Compound & Symmetry & System & Method & Remark & Result \\
\hline
Hf₄S₅Te₃ & Pm, monoclinic & Se(Te) (site 3 of 3), substituted fraction x = 1/6 & rVV10 & - & a 6.522 Å; unit-cell parameter b 3.778 Å; unit-cell parameter c 12.70 Å; mean distance between the dopant and its 3 nearest neighbours 2.727 Å; per-atom volume change ΔV/V0 -1.177 % \\
Ba₄Au₃Zn & Pmm2, orthorhombic & neutral Au(Zn), pure-element reservoirs, 32-atom supercell & PET-OMAD-S (machine-learned potential) & - & defect formation energy -1.0 eV \\
Sc₆Ru₅Co & Immm, orthorhombic & - & HSE & doubtful: it includes the strain energy of another functional's geometry & ΔHf -0.6 eV atom⁻¹ \\
Co₃AgAl₄ & Im-3m, cubic & - & GGA-PBEsol & - & atomic volume 12 Å³/atom \\
MgZn₅S₃Te₃ & P3m1, trigonal & neutral V(Zn) (site 4 of 5), pure-element reservoirs, 36-atom supercell & PET-OMat-S (machine-learned potential) & - & defect formation energy 1.9 eV \\
IrCo2 & P-6m2 & (11-20) surface, 7.8 Å film & r²SCAN & not the ground state & calculated band gap Eg 0.0 eV \\
Ta7Mo & Pmmm & V substituting for Ta (site 4 of 5), 1 in 28 & GGA-PBEsol & - & substitution energy E_sub 0.3 eV \\
MgYRh & Pnma, orthorhombic & (010) facet, 8.1 Å thick layer & optB88-vdW & doubtful & DOS within ~0.2 eV of EF 0.541 states/eV per atom \\
BaMgGa₃ & - & (100) thin film, thickness: approx. 14 Å & HISS & - & calculated band gap Eg 0.0 eV \\
AgIn₄ & I4/m, tetragonal & (100) facet, 3.4 Å thick layer & HISS & - & work function φ 4.1 eV \\
SrAsH & P21/m & (110) surface, 9.5 Å film & GGA-PBEsol & - & IP 3.6 eV \\
Ti₃MnCr₄ & Im-3m, cubic & - & MACE-MPA-0 (machine-learned potential) & - & energy relative to the composition-weighted average of Ti₃Cr₅ and Ti₃Mn₅ in their Im-3m forms 15.48 meV atom⁻¹; isotropic Poisson ratio (VRH) 0.341; speed of sound (longitudinal, polycrystalline) 5.582 km s⁻¹; shear sound speed (polycrystalline) 2.741 km s⁻¹; elastic Debye temperature θD 385.3 K \\